the reaction CH3CH2CH2* → CH3CHCH2* + H* on Si-terminated CoSi2(111) / RPBE//rev-vdW-DF2 / transition-state energy relative to the adsorbed reactant: 1.30 eV
CCHC(O)CCHC* → CCHC(C)O* + CHC* on Mo(110) / optB88-vdW//rev-vdW-DF2 (remark: the same calculation in rev-vdW-DF2 missed its lab check) / transition-state energy relative to the adsorbed reactant: 0.70 eV